DFT results

BaCa3Se4 in Imma
functional: DFT (PBEsol)
volume: 28 Å³/atom

Zr6Se3S in Amm2
functional: hybrid DFT (HSE06)
volume: 22 Å³/atom

Sr4Ca6PdIr3 in P1
functional: PET-MAD-S 1.6 (machine-learned potential)
volume: 30 Å³/atom

Ag2GaBO4 in I-4
functional: MACE-MPA-0 (machine-learned potential)
volume: 12 Å³/atom

Pb3Sn2Se5 in R-3m
functional: DFT (PBEsol)
volume: 28 Å³/atom

Tl2HfCl4IBr in Cm
functional: vdW-DF-C09
volume: 29 Å³/atom

Pd3Ge in Pnma
functional: DFT (r2SCAN)
volume: 15 Å³/atom

CrRh2 in Cmcm
functional: MACE-MPA-0 (machine-learned potential)
volume: 13 Å³/atom

CuIn2Sb2 in P21/c
functional: DFT (PBEsol)
volume: 24 Å³/atom

Mn2GaGe in I4mm
functional: MACE-MPA-0 (machine-learned potential)
volume: 14 Å³/atom

CsKC2 in Pnma
functional: hybrid DFT (HSE06)
volume: 28 Å³/atom

Ca4Nb4SnGe3 in Amm2
functional: PET-MAD-S 1.6 (machine-learned potential)
volume: 23 Å³/atom

Cd4HgSeTe4 in P1
functional: DFT (LDA)
volume: 31 Å³/atom

Y2SiS in I41/amd
functional: PET-OMAD-S (machine-learned potential)
volume: 22 Å³/atom

PbBi2Te2Se2 in P2/m
functional: GFN1-xTB (tight binding)
volume: 28 Å³/atom

Ti4Nb3 in I4/mmm
functional: r2SCAN+D3(BJ)
volume: 17 Å³/atom